First-principles data

We ran DFT (r2SCAN) on interstitial O near the interface of amorphous Al2O3 on amorphous InGaZn4O7 (5.1 Å into the amorphous Al2O3 from interface 1, bonded to 3 Al at charge 0, bonded to 3 Al at charge -2) (remark: one site in one model; shallow levels aren't counted; the defect moves or rebonds away from this site) and found that its equilibrium charge state for E_F = E_VBM of a-InGaZn₄O₇ is 0.00 e and its stable defect charge for the Fermi level at the bottom of the conduction band of amorphous InGaZn₄O₇ is -2 e.